DFT results

When diffusion of chlorine along the Σ3 (111)[1-10] symmetrical tilt grain boundary in body-centered cubic molybdenum is calculated with DFT-r2SCAN (remark: this method missed its lab check), the E(substitutional Cl) − E(most stable Cl state there) is 0.00 eV and the ΔE_int for Cl (interstitial or interstitialcy, relative to the most stable Cl state there) is 0.11 eV.
When migration of chlorine in the plane of the coincidence interface between Cu(111) and the N-terminated (111) face of TiN (periodic interface cell with 4:3 surface cells, 30° between the lattices, TiN strain -2.4% × -2.4%) is calculated with RPBE (remark: the same calculation in r2SCAN missed its lab check; an idealized interface), the E(substitutional Cl) − E(most stable Cl state there) is 0.29 eV and the ΔE(Cl_Cu–V_Cu) vs. the lowest-energy Cl configuration there is 0.00 eV.
We ran DFT-r2SCAN on diffusion of chlorine atoms through the body-centred cubic tungsten lattice (remark: this method missed its lab check) and found that its E(substitutional Cl) − E(most stable Cl state there) is 0.00 eV, its ΔE(Cl_W–V_W) vs. the lowest-energy Cl configuration there is 1.75 eV and its ΔE_int for Cl (interstitial or interstitialcy, relative to the most stable Cl state there) is 3.86 eV.